## reduced-density amorphous InGaZnO4 (ρ = 5.53 g cm⁻³), O atom (neighbours Ga at 1.83 Å (which has 4 O), In at 2.10 Å (3 O), In at 2.23 Å (6 O); 4.22 Å from the defect) at an O vacancy holding one H (charge 0; as H on metal; the missing O was bonded to 2 In and 1 Zn; nearest metals Zn at 1.9 Å, In at 2.2 Å, In at 2.2 Å, In at 3.2 Å and Zn at 3.2 Å)
HSE06 on r²SCAN geometries results
remark: a learned potential made the glass; it may ionize in a larger cell; this form is never the stable one in HSE06
net s spin on the atom (in its PAW sphere): 0.009 electrons
net p spin on the atom (in its PAW sphere): 0.057 electrons